Simulation summary

Task: estimate the PBEsol result for NaO (space group Cmce).
Answer: hole mass (harmonic mean over directions) 2.859 m_e, shear modulus (Hill average) 25.83 GPa, Young's modulus (Hill average) 65.79 GPa, Poisson's ratio (Hill average) 0.274 and longitudinal speed of sound in a polycrystal 5.757 km/s

Task: estimate the PBEsol result for InB3N4 (space group Amm2) (+1.5% biaxial strain in the (010) plane).
Answer: hole mass (harmonic mean over directions) 0.580 m_e, energy relative to the unstrained cell 5.782 meV/atom and mean in-plane stress, positive in tension 6.546 GPa

Q: What does r2SCAN give for MgZnMo2O8 (space group P2) (remark: doubtful)?
A: The hole mass (harmonic mean over directions) is 2.377 m_e.

Task: estimate the MS2 result for CsRbSn2O3 (space group R-3m) (+3.6% shear strain between [1-100] and [0001]).
Answer: hole mass (harmonic mean over directions) 0.254 m_e

Task: estimate the LDA result for N (space group P-1) (+0.75% uniaxial strain along [010]).
Answer: hole mass (harmonic mean over directions) 4.934 m_e

Q: What does PBEsol give for Ti3SnO8 (space group P2) (-0.75% uniaxial strain along [100])?
A: The hole mass (harmonic mean over directions) is 1.479 m_e, the energy relative to the unstrained cell is 0.368 meV/atom and the uniaxial stress, positive in tension is -1.327 GPa.

When unstrained InSe (γ, R3m) is measured, the hole mass is 0.17 m_e (along c, photoluminescence).
Q: What does r2SCAN+D3(BJ) give for InSe (space group C2/m) (-0.5% biaxial strain in the (100) plane) (remark: doubtful: it relaxed to a cell whose proportions differ from the given one's by over 8%)?
A: The hole mass (harmonic mean over directions) is 0.312 m_e, the energy relative to the unstrained cell is 0.242 meV/atom and the mean in-plane stress, positive in tension is -0.286 GPa.

Q: What does HSE06 give for K2ScInO4 (space group P-6m2) (+1% biaxial strain in the (0001) plane) (remark: doubtful)?
A: The hole mass (harmonic mean over directions) is 1.243 m_e.